DFT results

* zinc-blende GaAs (F-43m), N on As's site next to Sn on Ga's site, charge 0, spin 1/2, about C3v symmetry, nucleus: As with 3 Ga at 2.45 to 2.46 Å and 1 Sn at 2.67 Å, 4.31 Å from the atom with the most spin, mean of 3 alike: hybrid DFT (HSE06) (remark: the isotropic part lacks core polarization; in a test radical the isotropic part was over 25% off the all-electron value) ⁷⁵As isotropic hfcc 138 MHz, b(⁷⁵As) (anisotropic hf term, A∥ = a + 2b) 25.9 MHz